Calculated properties

| Formula | Space group | Case | Method | Remark | EA [eV] | lab value |
|---|---|---|---|---|---|---|
| TlBa2PCl2 (11-20) surface | No. 187 | d_slab = 8.9 Å | LAK | - | 2.28 | - |
| Bi2ScSbSe6 | No. 8 | ultrathin sheet, 2-layer | rVV10 | doubtful | 5.48 | - |
| monoclinic zirconia (110) surface | No. 14 | d_slab = 7.3 Å | GGA-PBEsol | - | 2.28 | ZrO2 (phase not stated): electron affinity 2.07 eV |
| Li2HfCl6 (lithium hafnium chloride) | No. 148 | ultrathin sheet, 2-layer | r2SCAN+D3(BJ)-ATM | - | 3.77 | - |
| Ag3AsS4 (silver thioarsenate) | No. 121 | (100) surface plane, d_slab = 8.4 Å | LDA | - | 4.76 | - |
| Zn3MgS4 (010) surface | No. 8 | d_slab = 7.7 Å | r2SCAN+D3(BJ) | - | 3.19 | - |
| AlAsSiS | No. 156 | ultrathin sheet, 3-layer | r2SCAN+D4+SOC | doubtful | 5.30 | - |
| K2PdS2 | Cmc21 | (010) surface, 22.9 Å film | HSE | - | 2.46 | - |
| Ca2SrTe3 (010) surface | No. 71 | d_slab = 16.1 Å | GGA-PBEsol | - | 2.99 | - |
| Zn2CdMgTe4 (11-20) surface | No. 156 | d_slab = 6.6 Å | r2SCAN+rVV10 | - | 3.30 | - |
| Ga4ZnAs4S (11-20) surface | No. 160 | d_slab = 7.9 Å | optB86b-vdW | - | 4.03 | - |
| RhCs4O4 (010) surface | No. 12 | d_slab = 13.2 Å | mBEEF | - | 2.75 | - |
| Mg2C3 (magnesium sesquicarbide) | No. 12 | (010) surface plane, d_slab = 9.3 Å | HSE | - | 2.13 | - |
| K2SnBr4 | C2/m | (100) surface, 6.2 Å film | r²SCAN | - | 2.06 | - |
| GaBaSbF (100) surface | No. 129 | d_slab = 9.6 Å | GGA-PBEsol | - | 3.21 | - |
| Zn2MgRb2Se4 (010) surface | No. 12 | d_slab = 6.0 Å | r²SCAN | - | 2.60 | - |
| MgLa2ZrO6 | P21/c | (010) surface, 11.5 Å film | r²SCAN | - | 1.83 | - |
| RaO | Fm-3m | (110) surface, 4.0 Å film | SCAN+rVV10 | - | 1.15 | - |
| Ag2TeCl6 | No. 148 | ultrathin sheet, 1 monolayer | r2SCAN+D3(BJ) | doubtful | 4.27 | - |
| AgSbS2 (silver antimony sulfide) | No. 99 | (100) surface plane, d_slab = 5.5 Å | GGA-PBEsol | - | 4.19 | - |
| Al2MgBa2As4 (010) surface | No. 12 | d_slab = 4.0 Å | SCAN+rVV10 | - | 2.18 | - |
| Ag2CdI4 (silver cadmium iodide) | No. 121 | (101) surface plane, d_slab = 22.7 Å | TASK | - | 2.96 | - |
| RuIr2Cu2Al4 | I-4m2 | (100) surface, 4.0 Å film | HSE | - | 4.28 | - |
| Al2PAs (100) surface | No. 31 | d_slab = 7.9 Å | LDA | - | 4.08 | - |